First-principles data

## zinc-blende BP (F-43m), interstitial Mo
DD-RSH-CAM results
shortest Mo–B separation, defect charge +2: 2.05 Å
shortest Mo–B separation, defect charge +1: 2.02 Å
shortest Mo–B separation, defect charge 0: 2.06 Å